{"formula": "Mg-Hf compound Mg4Hf", "sg": "I4/mmm, #139", "xc": "r²SCAN", "calculated electronic band gap E_g with SOC included [eV]": 0.00}
{"formula": "MnCoRhSi (manganese cobalt rhodium silicide)", "sg": "F-43m, #216", "xc": "r²SCAN", "modulus of elasticity in shear [GPa]": 96.5, "modulus of elasticity [GPa]": 253, "Poisson ratio (ν)": 0.31, "density [g/cm3]": 8.35, "bulk modulus B [GPa]": 223, "universal anisotropy index (5G_V/G_R + K_V/K_R − 6)": 0.44}
{"formula": "K3ReH8 (potassium rhenium hydride)", "sg": "I-42m, #121", "xc": "r2SCAN shifted to the HSE06 gap", "photon energy hν at the 1 per micron onset of direct absorption [eV]": 4.46, "calculated absorption threshold measured from the band-gap energy [eV]": 0.86, "photon energy hν at the 10 per micron onset of direct absorption [eV]": 4.84, "direct-transition absorption coefficient α(589 nm) [per μm]": 0.00, "photovoltaic efficiency limit of a 0.5 μm film from direct optical transitions [%]": 0.1}
{"formula": "ScAu5Zn6", "sg": "Immm", "xc": "r²SCAN", "Drude plasma frequency [eV]": 4.68, "Fermi-surface rms average of v_F [×10⁵ m/s]": 6.98, "bulk resistivity × electron mean free path [×10⁻¹⁶ Ω m²]": 17.0, "minimum unscreened plasma frequency [eV]": 4.15, "maximum Drude plasma frequency [eV]": 5.25, "figure of merit ρλ along the optimal transport axis [×10⁻¹⁶ Ω m²]": 14.8}